DFT results

* vacuum-separated Hf0.5Zr0.5O2 (-111) slab containing 6 cation layers and constructed from the monoclinic structure (space group P21/c), Hf and Zr in alternate planes, 2×1 cell, bare, doped with 1 Si for Hf per 88 Å² cell, dopants in the middle layers: r²SCAN+rVV10 (remark: not checked against measurements) mean effective coordination number of Si 4.0, mean bond length of Si 1.674 Å, mean Bader charge of Si 3.19 e, mean change in the bond vectors far from the dopants 0.05 Å